Compound  Space group  Theory  Volume [Å³/atom]
CsCuAu2S2  C2/m  r²SCAN+rVV10  27.1
NpSiTe  P21/m  r2SCAN  25.7